First-principles data

[r²SCAN] InMgCuTe3 (space group C222_1), element: In: mean screening shift of the In 3d5/2 core level = 0.57 eV